1. gaseous SiCl3(iPr-amd), iPr-amd: N,N'-diisopropylacetamidinato: PBE0-D3(BJ) r_min(Si–Cl), centre to ligand 2.077 angstrom, largest Si-Cl separation between central Si and a ligand Cl 2.127 angstrom, r_min(Si–N), centre to ligand 1.797 angstrom, largest Si-N separation between central Si and a ligand N 1.963 angstrom, IAO net atomic charge on the central silicon atom 1.21 e, Bader charge of the central Si atom 3.01 e
2. gaseous SiCl3(OiPr): PBE0-D3(BJ) r_min(Si–Cl), centre to ligand 2.019 angstrom, largest Si-Cl separation between central Si and a ligand Cl 2.036 angstrom, Si-O bond length (central atom to ligand) 1.604 angstrom, IAO net atomic charge on the central silicon atom 1.32 e, Bader charge of the central Si atom 3.06 e
3. gaseous SiCl2(OSiMe3)⁻, singlet, anion of: dichloro(trimethylsiloxo)silicon: ωB97X-D3(BJ) minimum center–ligand bond length r(Si–Cl) 2.235 angstrom, longest Si–Cl distance from the central atom to a ligand 2.251 angstrom, central atom–ligand distance d(Si–O) 1.683 angstrom, Cl-Si-Cl angle (at the central atom) 96 degrees, Cl-Si-O angle (at the central atom) 98 degrees
4. gaseous SiCl3(NHMe): PBE0-D3(BJ) r_min(Si–Cl), centre to ligand 2.032 angstrom, largest Si-Cl separation between central Si and a ligand Cl 2.045 angstrom, Si-N bond length (central atom to ligand) 1.680 angstrom, IAO net atomic charge on the central silicon atom 1.25 e, Bader charge of the central Si atom 3.02 e
5. gaseous SiCl2(NMe2)⁻, singlet, anion of: dichloro(dimethylamido)silicon: ωB97X-D3(BJ) minimum center–ligand bond length r(Si–Cl) 2.211 angstrom, longest Si–Cl distance from the central atom to a ligand 2.256 angstrom, distance between the silicon and nitrogen atoms 1.773 angstrom, θ(Cl–Si–Cl) 95 degrees, minimum Cl-Si-N angle 98 degrees, maximum Cl–Si–N valence angle 99 degrees
6. gaseous SiCl3(OtBu), name: (tert-butoxy)trichlorosilane: ωB97X-D3(BJ) minimum center–ligand bond length r(Si–Cl) 2.022 angstrom, longest Si–Cl distance from the central atom to a ligand 2.036 angstrom, distance between the silicon and oxygen atoms 1.597 angstrom, smallest Cl–Si–Cl bond angle 107 degrees, maximum Cl-Si-Cl angle 109 degrees, minimum Cl-Si-O angle 107 degrees